{"formula": "low quartz (silicon(IV) oxide)", "case": "pair made of an O vacancy and Mg at the Si position, charge -1, spin 1/2, about C1 symmetry, nucleus: O with 1 Si at 1.55 Å and 1 Mg at 1.82 Å, 4.28 Å from the atom with the most spin", "xc": "HSE", "oxygen-17 hyperfine interaction tensor eigenvalue closest to zero [MHz]": -1.39, "¹⁷O A-tensor eigenvalue of intermediate magnitude [MHz]": -1.44, "largest-magnitude principal value of the ¹⁷O hyperfine tensor [MHz]": -5.34, "core-polarization contribution to the ¹⁷O isotropic hyperfine coupling constant [MHz]": 0.93}
{"formula": "monoclinic HfO2", "sg": "P21/c", "case": "interstitial Ru, charge +1, spin 1/2, about Ci symmetry, nucleus: O with 4 Hf at 2.15 to 2.28 Å, 2.67 Å from the atom with the most spin, mean of 2 alike", "xc": "HSE", "oxygen-17 hyperfine interaction tensor eigenvalue closest to zero [MHz]": -35.5, "¹⁷O A-tensor eigenvalue of intermediate magnitude [MHz]": -35.7, "largest-magnitude principal value of the ¹⁷O hyperfine tensor [MHz]": -59.3, "core-polarization contribution to the ¹⁷O isotropic hyperfine coupling constant [MHz]": 5.93}